When Al₃GaO₆ (R3, #146) is calculated with DFT (PBEsol) (remark: doubtful), the harmonic mean of the directional hole effective masses is 1.737 m0.

When Mg₂PBr (R3m, #160) (-1% isotropic strain within the (112̄0) plane) is calculated with GLLB-SC (remark: doubtful), the harmonic mean of the directional hole effective masses is 0.572 m0.

When SnGeS₂ (Cmc2₁, #36) is calculated with DFT (r2SCAN) (remark: doubtful), the harmonic mean of the directional hole effective masses is 0.363 m0.

We ran GFN1-xTB (tight binding) on W₃MoS₄Se₄ (P3m1, #156) (-2% isotropic strain within the (0001) plane) and found that its harmonic mean of the directional hole effective masses is 1.253 m0, its strain energy E_s is 9.570 meV atom⁻¹ and its half-trace of the in-plane stress tensor (compression negative) is -4.440 GPa.

When SnTi₃Se₈ (P4̄, #81) is calculated with GLLB-SC, the harmonic mean of the directional hole effective masses is 1.389 m0.

When Ta3NbO10 (Pm) (-3.6% biaxial strain in the (001) plane) is calculated with DFT (PBE), the harmonic mean of the directional hole effective masses is 1.782 m0.

When Mg3CdO4 (Cm) (at 4 GPa) is calculated with DFT (LDA), the harmonic mean of the directional hole effective masses is 2.142 m0.

We ran DFT (PBEsol) on Sn₂HfTiO₆ (P4/mmm, #123) and found that its harmonic mean of the directional hole effective masses is 0.336 m0.